First-principles data

RuCoNi2Si8 (P4mm), -4.5% biaxial strain in the (100) plane | DFT-PBEsol | electronic DOS in a window of about ±0.4 eV centered on the Fermi energy 0.294 states/eV per atom | E(ε) − E(0) 55.06 meV/atom | average in-plane stress (tensile positive) -15.42 GPa